Computed values

At the DFT (PBEsol) level, MnLiNaO2 (I2_12_12_1, no. 24) shows a maximum local moment m_max of 3.56 μB, a saturation magnetization of 0.00 T and an energy by which FM order is favored over the best competing order of -234 meV per magnetic atom. According to r2SCAN meta-GGA, Cs3MnH5 (I4/mcm) has a maximum local moment m_max of 3.44 μB, a saturation magnetization of 0.00 T and an energy by which FM order is favored over the best competing order of -5 meV per magnetic atom. At the r²SCAN+rVV10 level, MgCrN2 (I-42d) shows a maximum local moment m_max of 1.67 μB, a saturation magnetization of 0.50 T, a magnitude of the spin polarization at the Fermi level of 96 % and an energy by which FM order is favored over the best competing order of 41.3 meV per magnetic atom. According to r2SCAN meta-GGA, OsTl3O5 (Pmma, no. 51) has a maximum local moment m_max of 0.29 μB, a saturation magnetization of 0.00 T and an energy by which FM order is favored over the best competing order of -17 meV per magnetic atom. At the r²SCAN+U level, Mo2Cr9Li5O19 (P1, no. 1) shows a maximum local moment m_max of 2.44 μB, a saturation magnetization of 0.00 T and an energy by which FM order is favored over the best competing order of -112 meV per magnetic atom. At the r²SCAN+rVV10 level, FeNiCs2O4 (I-4, no. 82) shows a maximum local moment m_max of 3.33 μB, a saturation magnetization of 0.17 T and an energy by which FM order is favored over the best competing order of -513 meV per magnetic atom. According to r2SCAN meta-GGA, Rb2AgCuF6 (I4/mmm) has a maximum local moment m_max of 1.04 μB, a saturation magnetization of 0.00 T and an energy by which FM order is favored over the best competing order of -52 meV per magnetic atom. According to r²SCAN+rVV10, Rb2Ni4O8(NO3) (P3m1) has a maximum local moment m_max of 0.79 μB, a saturation magnetization of 0.04 T, a magnitude of the spin polarization at the Fermi level of 32 % and an energy by which FM order is favored over the best competing order of 1 meV per magnetic atom. According to r²SCAN+U, CrBaO3 (P6_3/mmc, no. 194) has a maximum local moment m_max of 1.74 μB, a saturation magnetization of 0.34 T, a magnitude of the spin polarization at the Fermi level of 100 % and an energy by which FM order is favored over the best competing order of 6 meV per magnetic atom. At the r²SCAN+U level, NiLiO2 (C2, no. 5) shows a maximum local moment m_max of 1.66 μB, a saturation magnetization of 0.00 T and an energy by which FM order is favored over the best competing order of -2 meV per magnetic atom. At the DFT (PBE) level, double perovskite OsBa2LiO6 shows a maximum local moment m_max of 0.22 μB, a saturation magnetization of 0.00 T, a magnitude of the spin polarization at the Fermi level of 0.0 % and an energy by which FM order is favored over the best competing order of -2.2 meV per magnetic atom. At the r2SCAN meta-GGA level, Au2MnIn (Fm-3m) shows a maximum local moment m_max of 4.26 μB, a saturation magnetization of 0.69 T, a magnitude of the spin polarization at the Fermi level of 31 % and an energy by which FM order is favored over the best competing order of 13 meV per magnetic atom. At the r²SCAN+rVV10 level, KCr2O4 (P21/m) (remark: the magnetic order is undecided) shows a maximum local moment m_max of 2.10 μB, a saturation magnetization of 0.64 T, a magnitude of the spin polarization at the Fermi level of 100 % and an energy by which FM order is favored over the best competing order of 0.0 meV per magnetic atom. According to DFT (PBE), Fe2TbH2 (I-4, no. 82) (remark: 4f moments left out) has a maximum local moment m_max of 1.63 μB, a saturation magnetization of 0.70 T, a magnitude of the spin polarization at the Fermi level of 53 % and an energy by which FM order is favored over the best competing order of 91 meV per magnetic atom. According to r2SCAN meta-GGA, Mn3Cl2 (P-3m1, no. 164) (remark: the magnetic order is undecided) has a maximum local moment m_max of 4.15 μB, a saturation magnetization of 0.00 T, a magnitude of the spin polarization at the Fermi level of 0.0 % and an energy by which FM order is favored over the best competing order of -262 meV per magnetic atom. At the r²SCAN+U level, LiVO5As (Cmme, no. 67) (remark: the magnetic order is undecided) shows a maximum local moment m_max of 0.71 μB, a saturation magnetization of 0.12 T and an energy by which FM order is favored over the best competing order of 0.0 meV per magnetic atom. At the r2SCAN meta-GGA level, AuBi2GdO6 (P2/m, no. 10) shows a maximum local moment m_max of 6.90 μB, a saturation magnetization of 0.00 T and an energy by which FM order is favored over the best competing order of -1 meV per magnetic atom. At the r²SCAN+rVV10 level, CoMn2O4 (Imma) shows a maximum local moment m_max of 3.79 μB, a saturation magnetization of 0.80 T, a magnitude of the spin polarization at the Fermi level of 100 % and an energy by which FM order is favored over the best competing order of -90 meV per magnetic atom. Experiment gives CoMn2O4 (spinel) a saturation moment per atom of 0.014 μB (4 K). At the r2SCAN meta-GGA level, PdHgRb2F6 (Fm-3m, no. 225) shows a maximum local moment m_max of 1.32 μB, a saturation magnetization of 0.00 T and an energy by which FM order is favored over the best competing order of -64 meV per magnetic atom. At the DFT (PBE) level, cubic perovskite CoCaH3 shows a maximum local moment m_max of 1.10 μB, a saturation magnetization of 0.00 T and an energy by which FM order is favored over the best competing order of -103 meV per magnetic atom. At the r²SCAN+U level, TcWAg2O6 (P2_1/c, no. 14) shows a maximum local moment m_max of 1.50 μB, a saturation magnetization of 0.00 T and an energy by which FM order is favored over the best competing order of -143 meV per magnetic atom. At the r²SCAN+U level, MnRbCl4 (P2/c, no. 13) shows a maximum local moment m_max of 3.75 μB, a saturation magnetization of 0.00 T and an energy by which FM order is favored over the best competing order of -5 meV per magnetic atom. At the DFT (PBE) level, NiFeBaAs2 (P4/nmm, no. 129) shows a maximum local moment m_max of 1.97 μB, a saturation magnetization of 0.00 T, a magnitude of the spin polarization at the Fermi level of 0.0 % and an energy by which FM order is favored over the best competing order of -61 meV per magnetic atom. At the r²SCAN+U level, Ru2Fe2Sr4O11 (I4/mmm, no. 139) shows a maximum local moment m_max of 3.81 μB, a saturation magnetization of 0.00 T and an energy by which FM order is favored over the best competing order of -162 meV per magnetic atom.